Calculated properties

We ran HSE on SrCd2MnF8 (I-4) and found that its sizes of the largest moments within atomic spheres (Mn) is 4.27 μB. We ran HSE on triclinic AgBrF₅ (P1̄) and found that its sizes of the largest moments within atomic spheres (Ag) is 0.58 μB.